Calculated properties

r2SCAN gives orthorhombic zirconium titanium cobalt silicide (ZrTi$_{2}$Co$_{2}$Si$_{3}$) (Cmcm, orthorhombic) an average distance from Ti to its 15 nearest neighbors of 2.905 Å.